Formula  System  Functional  Remark  Result
Ni/Si-terminated NiSi(010) with N at the transition state for inward diffusion  cell axes b < a < c, 1.7 N per nm², between the most stable adsorption site and the most stable site within the top 2.15 Å  rev-vdW-DF2  a whole plane shifted sideways, so it may depend on the slab's size  lower frequency of the two N modes orthogonal to the reaction coordinate in a rigid host 405 1/cm; higher of the two N vibrational frequencies perpendicular to the path (host atoms fixed) 703 1/cm
subsurface interstitial N under the Si-terminated tetragonal WSi2(112) surface  the most weakly bound atom of an adsorbed layer of 9.7 N atoms/nm² (8 per cell), with the others left on the surface, most stable site 2.15 to 4.3 Å deep  rev-vdW-DF2  the layer reconstructs the surface, and other reconstructions may be lower  lowest of the three N normal-mode frequencies in a rigid host 395 1/cm; middle of three vibrational eigenfrequencies with only the N atom free to move 573 1/cm; N local vibrational mode (LVM) frequency, highest of three, host frozen 683 1/cm
transition state of nitrogen in-diffusion at the (10-11) surface of ruthenium  θ_N = 1.5 atoms/nm², between the lowest surface minimum and the lowest subsurface minimum at depth ≤ 2.15 Å  rev-vdW-DF2  -  lower frequency of the two N modes orthogonal to the reaction coordinate in a rigid host 442 1/cm; higher of the two N vibrational frequencies perpendicular to the path (host atoms fixed) 757 1/cm